Computed values

At the DFT (PBEsol) level, Nb15Fe16Sb16 (I-43m) shows a formation energy per atom of -0.33 eV/atom. According to r2SCAN meta-GGA, Ni₂BeB₃ (P6₃/mmc) has an atomic volume of 7.4 Å^3/atom. At the HSE06 hybrid DFT level, PbNi₄O₈ (P-1) shows an atomic volume of 12.6 Å^3/atom. According to r2SCAN+U, Ba2NiPdO5 (P-1) has a magnetic moment of 0.00 μ_B/atom. At the r2SCAN+rVV10 level, CdMoTe2 (Pm) (remark: without spin-orbit coupling) shows a calculated energy band gap of 0.11 eV. According to r2SCAN meta-GGA, CaVC (P4/nmm) has a formation energy per atom of -0.34 eV/atom. At the r2SCAN meta-GGA level, LuGa₃O₆ (Pbca) shows a formation energy per atom of -2.49 eV/atom. According to r2SCAN+rVV10, CuMoTe₂S₆ (P2₁/m) has a magnetic moment of 0.00 μ_B/atom. At the r2SCAN+rVV10 level, ScSbS₃ (R-3) shows a magnetic moment of 0.00 μ_B/atom. According to r2SCAN meta-GGA, Hf₃N₂ (I4/mmm) has a calculated energy band gap of 0.00 eV. According to r2SCAN meta-GGA, YScO3 (Pnma) has a magnetic moment of 0.00 μ_B/atom. According to r2SCAN+rVV10, Mg₉Au₁₀Sc₉Si₈S₃₆ (P1) (no spin) has a crystal density of 4.52 g cm⁻³, an atomization energy per atom of 4.62 eV/atom and a density of states at the Fermi level of 0.065 per eV per atom. According to r2SCAN meta-GGA, LiSiBO4 (Pc) has a highest longitudinal piezoelectric stress constant of 0.58 C m⁻², a highest longitudinal piezoelectric charge constant of 3.1 pC/N, a g33,max of 57.1 mV m/N, a maximum shear piezoelectric coefficient of 4.8 pC/N, a hydrostatic piezoelectric coefficient dh of 0.9 pC/N and a maximum electromechanical coupling coefficient k_t² of 2.9 %. At the r2SCAN meta-GGA level, GeSi₃ (R-3m) shows a formation energy per atom of 0.01 eV/atom. According to revTPSS, TiVGe (I4/mmm) has an atomic volume of 14.7 Å^3/atom. According to revTPSS, WCoPt₂ (I4/mmm) has a magnetic moment of 0.00 μ_B/atom.